- rhombohedral ZnInGaO$_4$ (space group R3m), ordered model, 300 K, relaxation-time approximation: r2SCAN + Boltzmann transport (3- and 4-phonon and isotope scattering) (remark: the real, disordered material conducts heat much less well) phonon mean free path (below which 10% of the heat is carried) 8.4 nm, phonon mean free path (below which 50% of the heat is carried) 170 nm, phonon mean free path (below which 90% of the heat is carried) 2300 nm